Calculated properties

HSE06 run on monoclinic HfO2 in P21/c, Al on Hf's site next to interstitial Cu, charge +3, spin 1/2, about C1 symmetry, nucleus: Cu with 5 O at 1.80 to 2.36 Å, 1 Al at 2.53 Å and 1 Hf at 2.68 Å, part of the defect, 3.24 Å from the atom with the most spin (remark: transition-metal guests' couplings missed their lab check) finished: ⁶³Cu isotropic hyperfine constant = -1.50 MHz, axial hyperfine parameter b of copper-63 (A∥ = a_iso + 2b) = -1.66 MHz